Calculated properties

Compound, Symmetry, System, Functional, Remark, Result
Sc2SbS, Pnma, "(100) surface, 9.9 Å film", EV93, -, vacuum work function 3.78 eV
(100)-oriented Ti5Te surface, "Cmmm, orthorhombic", film thickness 6.0 Å, LDA, -, vacuum work function 3.75 eV
Ag3NO3Se, "R3c, rhombohedral", "substitutional As on the N site, 1 in every 4 substituted", GGA-PBEsol, -, calculated maximum gap around the Fermi energy 0.531 eV; calculated E_LUMO − E_HOMO 0.531 eV
(010)-oriented CaMg2Cu2 surface, "C2/m, monoclinic", film thickness 8.1 Å, HSE06, doubtful: it includes the strain energy of another functional's geometry, E_surf 0.84 J/m²
K3NbO2SeS, Cm, -, HSE06, -, calculated band gap 3.99 eV
ZrTaSi, "P4/nmm, tetragonal", -, r²SCAN, -, calculated band gap 0.00 eV
niobium mononitride, "P-62m, hexagonal", "neutral Nb vacancy (3-fold site), supercell of 36 atoms, under nitrogen-rich conditions", HSE06, doubtful: it includes the strain energy of another functional's geometry, formation energy 2.93 eV
CaYAgS3, P21/m, "(010) surface, 7.8 Å film", HSEsol, -, electron affinity 3.12 eV
WMoGe2Si2, "Amm2, orthorhombic", -, HSE06, -, D(E) averaged from about 0.4 eV below to about 0.4 eV above E_F 0.088 states/eV per atom
Nb6SnWS16, "Pm, monoclinic", -, rev-vdW-DF2, -, average distance between W and its 6 nearest neighbours 2.419 angstrom; average distance between Sn and its 6 nearest neighbours 2.599 angstrom
BaTa2O6, C2/m, "W substituting for Ta, 1 in 12", HSE06, -, substitution energy 3.84 eV
thiodithiazyl dichloride, "P21, monoclinic", "atomically thin sheet, 1 layer thick", r2SCAN+D3(BJ), doubtful, ionization potential 6.32 eV
(111)-oriented dinickel silicide surface, "Fm-3m, cubic", film thickness 15.2 Å, r2SCAN+rVV10, -, D(E) averaged from about 0.2 eV below to about 0.2 eV above E_F 0.594 states/eV per atom
MgGeSn2O6, "R3, rhombohedral", "substitutional In on the Sn site (site 1 of 2), 1 in every 8 substituted", MACE-MPA-0 (machine-learned potential), -, substitution energy -0.37 eV
ordered GaSe0.5S0.5, "Pm, monoclinic", "atomically thin sheet, thickness of 2 layers", HSE06+D3(BJ), -, electron affinity 3.55 eV
hexagonal dichromium nitride, -, -, r²SCAN, -, D(E) averaged from about 0.4 eV below to about 0.4 eV above E_F 1.024 states/eV per atom
Sr2Mg4InGa3, "P-4m2, tetragonal", "neutral In-on-Ga antisite defect (4-fold site), 30-atom cell, chemical potentials of the pure elements", LDA, doubtful: it includes the strain energy of another functional's geometry, formation energy -0.23 eV
(010)-oriented Zr2Co2Al surface, "Immm, orthorhombic", film thickness 10.4 Å, r²SCAN, -, ⟨d_NN⟩ 2.422 angstrom; separation of the film's two opposite outermost atomic planes 9.522 angstrom; minimum atomic pair distance r_min 2.178 angstrom
Ti3Ru, Immm, "(010) surface, 8.9 Å film", LDA, -, D(E) averaged from about 0.2 eV below to about 0.2 eV above E_F 1.158 states/eV per atom
Mg2Rh3Si, Cmmm, "(010) surface, 12.7 Å film", HSE06, -, vacuum work function 4.37 eV
(110)-oriented Ra2LuMoO6 surface, "Fm-3m, cubic", film thickness 5.9 Å, HSE06, -, vacuum work function 3.15 eV
Hf2NbGa, P4/mmm, "(110) surface, 4.9 Å film", GGA-PBEsol, -, calculated band gap 0.00 eV
HfZr2TaSe8, "C2/m, monoclinic", "substitutional P on the Se site (site 4 of 4), 1 in every 16 substituted", rVV10, -, substitution energy 1.50 eV
HgZn4SeTe4, "Cm, monoclinic", -, GGA-PBEsol, -, heat of formation -0.38 eV per atom